Al2Au (space group No. 225), one P atom captured by the Au monovacancy, P at a site neighboring 8 Al | DFT (r2SCAN) | shortest P-Al distance 2.67 Å | distance of P from the nearest ideal Au site (a vacated one) 0.00 Å